Q: What does transition-state theory on optB88-vdW//r2SCAN+rVV10 give for the reaction O-H* + Ru(EtCp)2 → O-Ru(EtCp)* + EtCpH (Ru(EtCp)2 = bis(ethylcyclopentadienyl)ruthenium) at a full inhibitor layer of trimethoxy(propyl)silane (bound by Si(nPr)(OMe)3 + H* → SiC5H13O2* + CH4O; 2.8 per nm²) on amorphous SiO2 surface with an OH density of 4.1 nm⁻² (A = 1.45 nm², P = 10 Pa) (remark: not checked against measurements; from a constrained structure, not a true saddle; one patch of a glass that a learned potential made; the final products' energy is unknown; the slab has a lower form; with estimated vibrations)?
A: The base-10 logarithm of the per-site net rate in s⁻¹ at 150 °C, assuming no competing reactions is -74.8, the base-10 logarithm of the per-site net rate in s⁻¹ at 250 °C, assuming no competing reactions is -61.1 and the base-10 logarithm of the per-site net rate in s⁻¹ at 350 °C, assuming no competing reactions is -51.8.

Q: What does DFT-r2SCAN give for an O atom (bonded to 1 In, 1 Ga and 1 Zn; to 2 In, 1 Ga and 1 Zn without the defect; 3.15 Å from the defect) at an O vacancy (charge 0; the missing O was bonded to 1 In, 1 Ga and 1 Zn; nearest metals Zn at 1.3 Å, Ga at 2.0 Å, In at 2.4 Å, Ga at 3.2 Å and Ga at 3.5 Å) in a-InGaZnO4 model prepared by cooling at 270 K/ps (remark: not checked against measurements; a learned potential made the glass; with the core hole its sign may differ)?
A: The initial-state chemical shift of the O 1s binding energy from its mean in the defect-free film is 0.09 eV and the O 1s binding energy shift in the initial-state approximation, relative to the same atom without the defect is 0.19 eV.

Task: estimate the ωB97M-V//ωB97X-D3(BJ) result for the gas-phase dissociation AlH2(hmds)⁺ → AlH(hmds) + H⁺ (hmds: bis(trimethylsilyl)amido) (remark: not checked against measurements).
Answer: D(0 K) 8.97 eV

Task: estimate the rev-vdW-DF2//r2SCAN+rVV10 result for the ligand transfer F* + Ga(NMe2)3 → NMe2* + GaF(NMe2)2, which hands NMe2 to a top Hf atom (originally bonded to 5 F and 1 O) on amorphous HfO2 surface with an F coverage of 6.7 nm⁻² (lateral cell area of 1.19 nm²) (remark: r2SCAN+rVV10 missed its lab check on barriers; a higher saddle may lie on the way; a lower path may exist; one patch of a glass that a learned potential made; the product has a lower form; the surface is metastable, as it has a lower form).
Answer: overall barrier including desorption (largest rise from any state to a later one) 2.36 eV

Task: estimate the rev-vdW-DF2 result for the CH3C(CH)CHC(CH2)CH2* + O* → CH3C(C)CHC(CH2)CH2* + OH* step on the (10-15) surface of Ru (remark: this method missed its lab check).
Answer: activation barrier with respect to the separately adsorbed reactants 1.06 eV

Q: What does scalar-relativistic r2SCAN give for the isolated neutral S–Ga diatomic system (lowest-energy electronic solution found, vs. two non-interacting atoms) (remark: not checked against measurements)?
A: The interatomic potential energy U(r) at r = 1.8 Å is -2.937 eV and the interatomic potential energy U(r) at r = 2 Å is -3.818 eV.

Task: estimate the r2SCAN+rVV10//rev-vdW-DF2 result for CoSi(100) (Co/Si termination) with an N,N'-dimethylacetamidinate adlayer (1.17 nm² cell, Me-amd: N,N'-dimethylacetamidinate) (remark: not checked against measurements; a forced packing, past saturation; the slab's lower magnetic state isn't used).
Answer: mean formation energy per adsorbate at 4.3 per nm², referenced to CH4(g), NH3(g) and H2(g) 3.85 eV

Task: estimate the HSE06//r2SCAN+rVV10 result for Si(110) bearing one H per top Si atom, following adsorption of 0.8 HCl per nm² (lateral cell area of 1.25 nm²) (remark: a rebuilt layer, which a real surface needn't reach; r2SCAN+rVV10 missed its lab check on level shifts).
Answer: vacuum level shift relative to the unmodified surface, referenced to the electrostatic potential deep in the slab 0.22 eV

Task: estimate the PBE0-D3(BJ)//ωB97X-D3(BJ) result for the Nb + F dissociation channel of the isolated NbF molecule (remark: not checked against measurements).
Answer: BDE at 0 K 5.69 eV

Task: estimate the HISS result for the hydrogen interstitial (H_i) in the vicinity of the monolayer WS2/a-HfO2 interface (0.4 Å into the monolayer WS2 from interface 2, bonded to 1 O at charge +1, bonded to 1 Hf at charge -1) (remark: one site in one model; a metastable level in HSE06; the same calculation in HSE06 missed its lab check).
Answer: E_t − E_V (0/-1, ML WS2) 1.05 eV

Q: What does r2SCAN+rVV10 give for the etch step *MoO + *F → MoOF(g) (the Mo is an adatom, and takes F from the terrace) on Mo(110) with 3.6 F per nm² on its terrace (1.12 nm² cell)?
A: The interatomic Mo-F distance in the activated complex (bond made by the reaction) is 2.40 angstrom, the Mo-F distance at the transition state, a bond that the reaction breaks, shorter of two is 2.50 angstrom, the r‡(Mo-F), longer of two cleaved bonds is 2.85 angstrom and the ω_imag at the TS, lower bound on its absolute value is 149 1/cm.

Q: What does ωB97M-V//ωB97X-D3(BJ) give for gaseous Bi(NH2)2 (name: diamidobismuth)?
A: The change in cation energy upon geometry optimization from the neutral structure is -0.51 eV and the E(anion, optimized) − E(anion, neutral geometry) is -0.57 eV.

Q: What does r2SCAN+rVV10 give for initially clean Cu(110) after adsorption of 5.6 S atoms per nm² (lateral cell area of 0.72 nm²)?
A: The Q_Bader (mean) of added S bound to 5 Cu is -0.72 e and the mean length of the S-Cu bonds formed by added S with Cu coordination number 5 is 2.381 angstrom.